Calculated properties

At the r2SCAN+rVV10 level, the (110) surface of BaIr2Ge2 in P21/c shows a work function of 2.84 eV.

According to HSE06 hybrid DFT, rhombohedral TaReO6 in R3 has a calculated least direct gap of 2.73 eV.